{"formula": "amorphous SiO2 with 4.1×10¹⁴ OH/cm²", "case": "tricarbonyl(trimethylenemethane)ruthenium adsorbed on a full inhibitor layer of butyl(dimethylamino)dimethylsilane (bound by SiMe2(nBu)(NMe2) + H* → SiC6H15* + C2H7N; 2.1 per nm²), 1.45 nm² cell", "xc": "r2SCAN+rVV10", "remark": "not checked against measurements; one patch of a glass that a learned potential made; the slab has a lower form", "molecular adsorption energy (negative if bound) [eV]": -0.42}